DFT results

At the DFT (PBE) level, ZrNbC2 (space group P-6m2, #187) shows an energy of formation of -0.18 eV/atom.